Calculated properties

crystal, space group, case, method, remark, result
ordered Sc₀.₅In₀.₅N, "R3̄m, No. 166", -, WC, doubtful, m_h* (harmonic average over directions) 0.413 m₀
zinc silicon nitride, "P3m1, No. 156", "biaxial ε_∥ = -1%, (101̄0) plane", PBE+D3(BJ), -, m_h* (harmonic average over directions) 0.705 m₀; strain energy 2.426 meV atom⁻¹; ⟨σ_∥⟩ (tension positive) -3.851 GPa
NbNaN₂, "R3̄m, No. 166", -, DFT (LDA), -, m_h* (harmonic average over directions) 0.312 m₀
Na3LiH4, Pm-3m, -, DFT-PBE, -, m_h* (harmonic average over directions) 1.030 m₀; Voigt–Reuss–Hill shear modulus 21.86 GPa; isotropic Young's modulus in the Voigt–Reuss–Hill (VRH) scheme 50.84 GPa; maximum phonon frequency at Γ (simulation cell) 904.1 cm⁻¹; Voigt-Reuss-Hill Poisson ratio ν_VRH 0.163; longitudinal sound speed in the polycrystalline material 6.483 km/s
NaCl-type strontium sulfide, -, uniaxially strained by +2.4% along [111], DFT-PBEsol, -, m_h* (harmonic average over directions) 0.512 m₀; strain energy 3.178 meV atom⁻¹; uniaxial stress σ (positive in tension) 1.675 GPa
AlB₂N₃, "I4̄m2, No. 119", "(100) biaxial strain, ε_∥ = +1%, ε_⊥ = 0", DFT (LDA), doubtful, m_h* (harmonic average over directions) 0.809 m₀
t-zirconia, -, uniaxially strained by +1% along [110], mBJ, doubtful, m_h* (harmonic average over directions) 1.605 m₀
Ge2STe, R3m, -0.5% biaxial strain in the (0001) plane, rev-vdW-DF2, -, m_h* (harmonic average over directions) 0.224 m₀; Voigt–Reuss–Hill shear modulus 26.31 GPa; isotropic Young's modulus in the Voigt–Reuss–Hill (VRH) scheme 64.71 GPa; elastic constant C11 102.4 GPa; elastic constant C12 28.25 GPa
cristobalite-type boron arsenate, -, at 3 GPa, MS2, doubtful, m_h* (harmonic average over directions) 2.349 m₀
LiKTe, "P4/nmm, No. 129", at 1 GPa, DFT (LDA), doubtful, m_h* (harmonic average over directions) 0.585 m₀
Mg2SiO4, Fd-3m, -, DFT-PBEsol, doubtful, m_h* (harmonic average over directions) 7.484 m₀
ZnBeS₂, "P4̄m2, No. 115", -, DFT-r2SCAN, -, m_h* (harmonic average over directions) 0.457 m₀
lithium cyanamide, "I4/mmm, No. 139", at 9 GPa, rSCAN, -, m_h* (harmonic average over directions) 1.019 m₀
CaPb3Se4, Pm-3m, -, DFT-PBEsol, doubtful: the gap is so narrow that the bands may be inverted, m_h* (harmonic average over directions) 0.093 m₀
HgCd₂S₂Se, "I4̄m2, No. 119", -, DFT-PBEsol, doubtful: the gap is so narrow that the bands may be inverted, m_h* (harmonic average over directions) 0.094 m₀
cubic perovskite CsCdF3, Pm-3m, -, DFT (LDA), doubtful, m_h* (harmonic average over directions) 1.029 m₀